Calculated properties

- P at the Σ19 (331)[1-10] symmetric tilt grain boundary in fcc Cu, substituting for Cu, 3.59 solute atoms per nm²: r2SCAN minimum P-Cu distance 2.34 Å, shortest P–P interatomic distance 2.53 Å, Q_Bader of solute P -0.47 e, change in grain boundary normal expansion with respect to the clean boundary 0.01 Å